First-principles data

At the r²SCAN level, intermetallic TaAl3 [I4/mmm] (D022 structure, under a constant hydrostatic pressure of 4 GPa, in tension along [001], other stresses relaxed, stress and strain counted from the hydrostatic state) shows an effective elastic modulus of the slowest sound wave at tensile strain ε = 15% of 36.5 GPa.